First-principles data

Within SevenNet-l3i5 (machine-learned potential), Co4 Pt1 Ti5 (P4/mmm, tetragonal) is found to have a heat of formation of -0.5 eV/atom.